Calculated properties

At the optB88-vdW level, SSb2Te2 [Cm] shows a calculated energy gap between occupied and unoccupied states of 0.083 eV.